DFT results

4H-SiC [P63mc], Al on Si's site next to vanadium (V, which isn't a vacancy) on Si's site, 4H polytype, charge 0, on the Si site with 4 C at 1.89 to 1.90 Å and the Si site with 4 C at 1.88 to 1.89 Å; r2SCAN (remark: such values missed their lab check); initial-state ΔEB(Si 2p) w.r.t. perfect crystal (avg. of 2 atoms at r = 4.1 Å from defect center, lower-valued of 2 site types at this r): -0.17 eV; initial-state ΔEB(Si 2p) w.r.t. perfect crystal (avg. of 2 atoms at r = 4.1 Å from defect center, higher-valued of 2 site types at this r): 0.19 eV; C 1s XPS binding energy shift from the pristine host (initial-state approximation, one atom 4.5 Å away from the defect center): 0.20 eV; Si 2p XPS binding energy shift from the pristine host (initial-state approximation, one atom 4.6 Å away from the defect center): 0.17 eV